DFT results

## α-AgSbS2 (C2/c), started as C2
r2SCAN results
d_min(Ag–any atom): 2.389 Å

## KAgO2 (C2/m, monoclinic)
HSE06 results
d_min(Ag–any atom): 1.997 Å

## La2CoAg (P2/m, monoclinic)
r2SCAN results
d_min(Ag–any atom): 3.318 Å

## SrAg2Te2 (C2/c, monoclinic)
HSE06 results
d_min(Ag–any atom): 2.739 Å

## Cu2Ag (C2/m, monoclinic)
r2SCAN results
d_min(Ag–any atom): 2.690 Å